Calculated properties

Formula & System & Theory & Remark & C_Q (e²qQ/h) of ¹⁷O [MHz] & Electric field gradient asymmetry parameter \\
\hline
amorphous InGaZnO₄ & O atom (bonded to 1 In, 1 Ga and 1 Zn; to 1 In, 1 Ga and 2 Zn without the defect; 3.66 Å from the defect) at an O vacancy (charge +2; the missing O was bonded to 1 Ga and 2 Zn; nearest metals Zn at 1.9 Å, Ga at 2.1 Å, Zn at 2.6 Å, Zn at 2.8 Å and Zn at 3.3 Å) & DFT (r2SCAN) & such values missed their lab check; a learned potential made the glass & 3.51 & 0.54 \\